Calculated properties

NaV2HSe2 (C2/m) / HSE / net magnetic moment 0.00 μB/atom
CaPd₂Cd (Cmcm) / r²SCAN / net magnetic moment 0.00 μB/atom
CsBSe3 (P21/c) / r2SCAN+rVV10 / net magnetic moment 0.00 μB/atom
BaOs₂P₂ (I4/mmm) / r2SCAN+rVV10 / net magnetic moment 0.00 μB/atom
Li₂YNiAl₂ (Cmcm) / GGA-PBE / net magnetic moment 0.00 μB/atom
Mn₂BeB₅ (Cm) / r²SCAN / net magnetic moment 0.00 μB/atom
Zr3W (Pm-3n) / GGA-PBE / net magnetic moment 0.00 μB/atom
Rb₂Na₄O₃ (P3̄m1) / r2SCAN+rVV10 / net magnetic moment 0.00 μB/atom
CoHfGeTe2 (P4/nmm) / r²SCAN (remark: the magnetic order is undecided) / net magnetic moment 0.39 μB/atom
Mg(ClO₄)₂·4H₂O (C2/m) / r2SCAN+rVV10 / net magnetic moment 0.00 μB/atom
K2BaO2 (P-3m1) / r2SCAN+rVV10 / net magnetic moment 0.00 μB/atom
CsTa(AsO₄)₂ (C2/m) / r²SCAN / net magnetic moment 0.00 μB/atom
EuIrSn₂ (Cmcm) / LDA / net magnetic moment 0.00 μB/atom
Ag2WS4 (I-42m) / r²SCAN / net magnetic moment 0.00 μB/atom
GdGa6 (P4/nbm) / r²SCAN / net magnetic moment 0.00 μB/atom
HfTa2VO6 (P-1) / GGA-PBE / net magnetic moment 0.00 μB/atom
caesium hexafluoroplatinate(IV) (P3̄m1) / HSE / net magnetic moment 0.00 μB/atom
Rb5Sc3Sb2Se10 (C2/m) / r2SCAN+rVV10 / net magnetic moment 0.00 μB/atom
Rh₂SbTe₂ (R3m) / r2SCAN+rVV10 / net magnetic moment 0.00 μB/atom
RbCuFeF₇ (Pc) / r2SCAN+U / net magnetic moment 0.00 μB/atom
Mg₂SiSe₄ (I4̄) / r2SCAN+rVV10 / net magnetic moment 0.00 μB/atom
rock-salt NaCl (Fm-3m) / GGA-PBE / net magnetic moment 0.00 μB/atom
Cs₃BiO₃ (P2₁3) / HSEsol / net magnetic moment 0.00 μB/atom
Pb₂SnIF₅ (Cm) / r²SCAN / net magnetic moment 0.00 μB/atom